formula & space group & system & functional & remark & result \\
\hline
Pca2_1 HfO2 (001) slab in vacuum (2 cation layers) & - & bulk P along [001], H2O surface density of 2 per 26 Å² on each of the two faces & r²SCAN+rVV10 & this method missed its lab check; includes the effect of the field from its faces' net charge; it may have no barrier to the lower form; rough, as the bare film leaves this phase; only metastable & energy change from the bare film (per H2O taken up, negative if favorable) -1.439 eV \\
transition state of the gas-phase protolysis Pt(CH3)3Cp + HI → Pt(CH3)2CpI + CH4 & - & singlet PES, step 1/2 & ωB97X-D3(BJ) & - & magnitude of the imaginary frequency 892 cm-1; Pt-H distance (additional bond between the two reactants) 1.86 Å; Pt-H Mayer bond order (additional bond between the two reactants) 0.19; total Hirshfeld charge on the first reactant's atoms 0.46 e \\
α-quartz SiO2 & P3221 & Mg on Si's site next to Sn on Si's site, in its lowest form at each charge & HSE06 hybrid DFT & not checked against measurements & relaxation volume (charge -1, Fermi level at the valence band top) 17.0 Å³; relaxation volume (charge -1, Fermi level at the conduction band bottom) 0.1 Å³ \\
Si(100)-(2×1):H with one H bonded to each Si of every dimer & - & band of the Si-C stretch of CH bonded to two C and Si (mixed with the motion of the slab's own bonds; one mode per cell) at the reacting site after the step Si-H* + CoCp2 → Si-C5H5* + CoH(C5H5), 1.2 nm² surface cell & DFT (PBEsol) & not checked against measurements; the product may have lower forms; less sure, as it couples to atoms that were held; rough, from few k-points & infrared intensity (per cell, summed over both in-plane directions) 21 km/mol \\
fluorinated α-Al2O3(0001) with 10.2×10¹⁴ F/cm² & - & ligand transfer F* + Al(CH3)3 → CH3* + AlF(CH3)2, which hands CH3 to a top Al atom (originally bonded to 2 O and 2 F; already with 1 CH3 in place of as many F), 1.37 nm² supercell & r²SCAN+rVV10 & the saddle may be that of another motion; the starting surface has a lower form & C-Al distance at the transition state (a bond that the reaction forms) 2.60 Å; Al-F distance at the transition state (a bond that the reaction forms) 1.89 Å; Al-C distance at the transition state (a bond that the reaction breaks) 2.00 Å; F-Al distance at the transition state (a bond that the reaction breaks) 1.73 Å; lower bound on the transition state's imaginary frequency 128 cm-1 \\
solid Ir(C8H13O3)3 (C8H13O3 has SMILES CC([O-])=CC(=O)OC(C)(C)C) & - & molecular crystal, space group P21/c, 4 formula units per primitive cell, hypothetical packing copied from the Fe analogue & r²SCAN+rVV10//rev-vdW-DF2 & the same calculation in rev-vdW-DF2 missed its lab check on differences between like compounds & static sublimation energy (no vibrations) 167.5 kJ/mol; sublimation enthalpy at 298 K (estimated as the static energy minus 2RT) 162.6 kJ/mol \\
In-Ga-Zn oxide (amorphous, 3:2:1 metal atomic ratio) & - & H atom (of a hydroxyl; nearest O at 0.996 and 1.68 Å; its O has Ga at 1.93 Å (which has 4 O), In at 2.15 Å (5 O), In at 2.52 Å (6 O)) at an O vacancy holding two H (charge +2; as one H on metal and a hydroxyl; the missing O was bonded to 3 In and 1 Ga; nearest metals In at 2.1 Å, In at 2.2 Å, Ga at 2.4 Å, In at 2.4 Å and Ga at 3.7 Å) & HSE06 on r²SCAN geometries & such values missed their lab check, which had only other elements; a learned potential made the glass & quadrupole coupling C_Q of ²H 0.200 MHz; field-gradient asymmetry η 0.05 \\
otherwise H-covered Ge(110) & - & reaction PH2* + H* → PH* + H2(g) (elimination from an adsorbed fragment; the group's H leaves with the other site's H) at two bonded surface atoms (Ge-PH2 and Ge-H), 1.36 nm² cell & RPBE//r²SCAN+rVV10 & not checked against measurements & activation barrier 1.79 eV; overall barrier (largest rise from any state to a later one, desorption included) 1.79 eV \\
a-InGaO (In:Ga = 2:1) & - & O atom (bonded to 4 In; 3.65 Å from the defect) at an O vacancy (charge 0; the missing O was bonded to 3 In and 1 Ga; nearest metals In at 2.0 Å, In at 2.1 Å, In at 2.1 Å, Ga at 2.3 Å and Ga at 4.0 Å) & HSE06 on r²SCAN geometries & such values missed their lab check; a learned potential made the glass; it may ionize in a larger cell & quadrupole coupling C_Q of ¹⁷O -2.01 MHz \\
shorted MFM stack of RuAl(110)/o-Hf0.5Zr0.5O2(001) (Pca21)/RuAl(110) & - & 8 cation planes thick, ordered alloy, CsCl-type RuAl strained to fit the film, abrupt single-domain model, polarization counted from cubic fluorite, with 1/2 F added for each outermost cation at its top interface, at the top electrode & PBEsol on r²SCAN+rVV10 geometries & the same calculation in r2SCAN+rVV10 missed its lab check; includes any change in the interface's bonding & change in the electron barrier on polarization switching (pointing away from the electrode minus toward it) -0.56 eV \\
conversion of adsorbed N2H4 to adsorbed NH2NH plus adsorbed hydrogen on Ru(0001) covered beforehand by 2.9 TMM per nm² & - & 1.02 nm² cell, tmm: trimethylenemethane & harmonic transition-state theory on rev-vdW-DF2 & this method missed its lab check on clean surfaces' barriers; any barrier to entering the layer is left out & log10 of the reaction probability per collision from the gas (300 °C, if the layer doesn't block it) -3.3 \\
In-Ga-Zn oxide (amorphous, 3:1:1 metal atomic ratio) & - & Ga atom (bonded to 5 O; 3.81 Å from the defect) at an O vacancy with one H 2.2 Å away (charge -1; as H on metal; the missing O was bonded to 4 In; the metals nearest to the vacant site are In at 1.8 Å, In at 2.0 Å, In at 2.4 Å, In at 2.6 Å and In at 3.7 Å) & r2SCAN meta-GGA & not checked against measurements; a learned potential made the glass; it may ionize in a larger cell; metals trap two of the electrons, and in HSE06 such forms are almost never as stable as charge +1; without the cell's charged background, about 0.2 eV higher per unit of positive charge; with the core hole its sign may differ & initial-state Ga 1s binding-energy shift (relative to its element's mean in the defect-free film) -0.07 eV; initial-state Ga 1s binding-energy shift (relative to the same atom without the defect) -0.10 eV \\
amorphous Ga2O3 & - & Ga atom (bonded to 4 O; 3.85 Å from the defect) at interstitial H (charge +1; as a hydroxyl; nearest metals Ga at 2.4 Å, Ga at 2.4 Å, Ga at 2.8 Å, Ga at 3.0 Å and Ga at 3.3 Å) & r2SCAN meta-GGA & such values missed their lab check; a learned potential made the glass & quadrupole coupling C_Q of ⁷¹Ga -8.9 MHz; field-gradient asymmetry η 0.48 \\
NiSi(010) surface step SiF2CH3(ad) → SiFCH3(ad) + F(ad) (Ni/Si-terminated, cell edges b < a < c) & - & - & RPBE//rev-vdW-DF2 & - & activation barrier from the adsorbed reactant 0.54 eV \\
β-N4Si3 & - & C_Si defect, spin-polarized, total moment 1 μB at charge state +1 and 0 μB at charge state 0 & HISS & such values missed their lab check & vertical emission energy if radiative (electron capture at charge +1) 3.86 eV; vertical photoionization energy (hole release from charge +1) 2.76 eV \\
In-Ga-Zn oxide (amorphous, 2:1:1 metal atomic ratio) & - & In atom (bonded to 5 O; to 6 O without the defect; 3.51 Å from the defect) at an O vacancy holding one H (charge +1; as H on metal; the missing O was bonded to 3 In; nearest metals In at 1.9 Å, In at 2.1 Å, In at 2.3 Å, In at 3.1 Å and Ga at 3.3 Å) & r2SCAN meta-GGA & such values missed their lab check, which had only other elements; a learned potential made the glass; the sign means little, as η is near 1 & quadrupole coupling C_Q of ¹¹⁵In 151 MHz; field-gradient asymmetry η 0.94 \\